rev-vdW-DF2 predicts that the reaction dmap* → CH3N(CH3)CH2C(CH3)O* + H* on Al/Ni-terminated NiAl(110) (dmap: 1-dimethylamino-2-propoxide) (remark: this method missed its lab check) has an activation barrier relative to the adsorbed reactant of 1.20 eV.